{"compound": "H-passivated Si(001)-2×1", "system": "band of the bend of GeH bonded to three Si (2 modes per cell) at the reacting site after the step H* + H* → H2(g) (with one atom from each of two neighbouring top atoms that aren't dimerised (SiH-H and GeH-H); each site atom also has an outer H), 2.4 nm² cell", "method": "GGA-PBEsol", "remark": "not checked against measurements; the product may have lower forms; rough, from few k-points", "in-plane IR intensity per cell (x + y) [km/mol]": 430}